Al3Ga3In2P8 in No. 6, Al-site Si (SiAl) (site 2 of 3), 1 in 6 by PET-OMat-S (machine-learned potential) -> substitution energy 1.37 eV
CaAgAsO4 in I-4, K substituting for Ca, 1 in 4 by HSE06 (remark: doubtful: it includes the strain energy of another functional's geometry) -> substitution energy 4.36 eV
Hf5In2 in No. 2, In-site Ga (GaIn), 1 in 8 by PBEsol -> substitution energy -0.20 eV
CaCu3Ir4O12 in No. 204, Cu-site Ni (NiCu), 1 in 6 by r2SCAN -> substitution energy -0.58 eV